Simulation summary

| crystal | system | theory | remark | result |
|---|---|---|---|---|
| a free-standing (001) film of 6 cation layers cut from polar orthorhombic (Pca21) Hf0.5Zr0.5O2 | polar axis c, Hf and Zr in alternate planes, with 1 H2O taken up on each face and 1 × (H⁺ taken off on the positive face and H⁺ added on the negative face) per 26 Å² cell | r²SCAN+rVV10 | not checked against measurements; sensitive to the arrangement of H; the k-mesh can miss a band edge | χ (bulk CBM, P⁺ surface) 2.27 eV; EA (bulk band edge, negative polar face) 1.18 eV |
| a free-standing (001) film of 3 cation layers cut from polar orthorhombic (Pca21) ZrO2 | polar axis c, with 1 × (F⁻ added on the positive face and O replaced by F on the negative face) per 27 Å² cell | r²SCAN+rVV10 | not checked against measurements; the k-mesh can miss a band edge | χ (bulk CBM, P⁺ surface) 2.36 eV; EA (bulk band edge, negative polar face) 3.73 eV |
| isolated slab with 6 metal-atom layers built from bulk ferroelectric Pca21 HfO₂ in the (100) orientation | polar c axis, 1 NH substituting for O per face in a 25 Å² surface cell | one-shot HSE06 on r²SCAN+rVV10 orbitals and geometries | not checked against measurements; sensitive to the arrangement of H; the k-mesh can miss a band edge | mean electron affinity χ of the two faces, referenced to the bulk conduction band minimum 1.44 eV |